Calculated properties

## aminated m-HfO2(001) with 3.8 bridging NH2/nm² and 3.8 bridging OH/nm², reaction O-H* + Hf(NMe2)4 → O-Hf(NMe2)3* + HNMe2 (Hf(NMe2)4 = tetrakis(dimethylamido)hafnium), surface cell area 1.06 nm²
ωB97M-V//r²SCAN+rVV10 results
remark: not checked against measurements; the slab has a lower form
reaction energy with the products still adsorbed, referenced to the separated reactants: -1.70 eV
reaction energy from the separated reactants to the separated products: -1.39 eV
net reaction energy with reactants and products at infinite separation and the surface annealed: -2.36 eV
product desorption energy: 0.31 eV

## clean TiN (100) facet, reaction [C6H5N]H* + Si2Cl6 → [C6H5N]Si(SiCl3)Cl2* + HCl at a full inhibitor layer of aniline (bound by aniline → C6H6N* + ½ H2; 4.5 per nm²), less one molecule per cell,, 10 Pa gas pressure, 1.78 nm² cell
transition-state theory on rev-vdW-DF2//r²SCAN+rVV10 results
remark: not checked against measurements; from a constrained structure, not a true saddle; with estimated vibrations
log10 k_fwd (k_fwd in s⁻¹, adsorbed reactant) at 400 °C: 0.5